monoclinic zirconium(IV) oxide, W_i, with the pure elements as reservoirs by DFT-HSE06 (remark: a lower state may be missing; a hybrid suits this metal reservoir poorly; not checked against measurements) → charge-state -2 formation energy (E_F at the VB maximum) 16.46 eV
Al₂MgO₄ spinel, Bi-for-Al substitution, best-case growth conditions for incorporation, μ_Bi = -1.56 eV and μ_Al = -6.77 eV with the elemental standard states as zero by r2SCAN with HSE06 band edges (remark: an unsure finite-size correction; not checked against measurements) → charge-state +2 formation energy (E_F at the VB maximum) -1.84 eV, charge-state -3 formation energy (E_F at the VB maximum) 22.61 eV, charge-state -4 formation energy (E_F at the VB maximum) 30.22 eV
Pb2ZrTiO6 [R3m], Pt on Zr's site, in the growth that favours it most, with chemical potentials relative to the elements of -0.12 eV for Pt and -9.04 eV for Zr by r2SCAN with HSE06 band edges (remark: not checked against measurements) → charge-state -4 formation energy (E_F at the VB maximum) 9.40 eV, formation energy ΔE_f with the Fermi level at the center of the bandgap 0.42 eV
hafnium zirconate [No. 4], Ba_Hf, an ordered alloy, in the growth that favours it most, with chemical potentials relative to the elements of -5.74 eV for Ba and -9.21 eV for Hf by r2SCAN with HSE06 band edges (remark: not converged with the cell's size; not checked against measurements) → charge-state 0 formation energy (E_F at the VB maximum) 5.18 eV, charge-state -2 formation energy (E_F at the VB maximum) 8.22 eV, formation energy ΔE_f with the Fermi level at the center of the bandgap 2.52 eV
MgZn7Se8 [No. 216], Br_Se, an ordered alloy, on the 16e site with 3 Zn + 1 Mg neighbours at a mean 2.47 Å, in the growth that favours it most, with chemical potentials relative to the elements of -1.95 eV for Br and -1.7 eV for Se by r2SCAN with HSE06 band edges (remark: not checked against measurements) → charge-state +1 formation energy (E_F at the VB maximum) -0.85 eV, formation energy ΔE_f with the Fermi level at the center of the bandgap 0.40 eV
Mg3CdTe4 [No. 215], As_i, an ordered alloy, in the growth that favours it most, with chemical potentials relative to the elements of 0 eV for As by r2SCAN+rVV10 with HSE06 band edges (remark: a lower state may be missing; an unsure finite-size correction; not checked against measurements) → charge-state +4 formation energy (E_F at the VB maximum) 1.00 eV
zircon-type ZrSiO4, P_O, with the pure elements as reservoirs by DFT-HSE06 (remark: not checked against measurements) → charge-state -1 formation energy (E_F at the VB maximum) 12.49 eV
silicon carbodiimide nitride [No. 41], Gd_C, with chemical potentials relative to the elements of -4.99 eV for Gd and 0 eV for C by r2SCAN with HSE06 band edges (remark: the host itself is unstable; the chemical potentials are unsure; not converged with the cell's size; an unsure finite-size correction; the guest's 4f shell is frozen; not checked against measurements) → charge-state +3 formation energy (E_F at the VB maximum) 1.04 eV
diarsenic triselenide [No. 12], Rh_As, on the 4i site with 6 Se neighbours at a mean 2.68 Å, in the growth that favours it most, with chemical potentials relative to the elements of -1.76 eV for Rh and -0.31 eV for As by r2SCAN+rVV10 with HSE06 band edges (remark: the defect may not keep this charge in a larger cell; not checked against measurements) → charge-state +3 formation energy (E_F at the VB maximum) 0.79 eV
ceria (CeO2) [Fm-3m], K on Ce's site, in the growth that favours it most, with chemical potentials relative to the elements of -1.8 eV for K and -8.97 eV for Ce by r2SCAN with HSE06 band edges (remark: not converged with the cell's size; not checked against measurements) → charge-state -2 formation energy (E_F at the VB maximum) 7.64 eV
GaAl3P4 [No. 215], B_P, an ordered alloy, in the growth that favours it most, with chemical potentials relative to the elements of -0.2 eV for B and -1.05 eV for P by r2SCAN with HSE06 band edges (remark: not checked against measurements) → charge-state +1 formation energy (E_F at the VB maximum) 3.28 eV, charge-state 0 formation energy (E_F at the VB maximum) 3.35 eV, charge-state -2 formation energy (E_F at the VB maximum) 5.29 eV
orthorhombic diantimony triselenide, W_i, in the growth that favours it most, with chemical potentials relative to the elements of -0.88 eV for W by r2SCAN+rVV10 with HSE06 band edges (remark: a lower state may be missing; not checked against measurements) → charge-state -2 formation energy (E_F at the VB maximum) 5.39 eV, charge-state -3 formation energy (E_F at the VB maximum) 6.52 eV, charge-state -4 formation energy (E_F at the VB maximum) 7.71 eV, formation energy ΔE_f with the Fermi level at the center of the bandgap 2.72 eV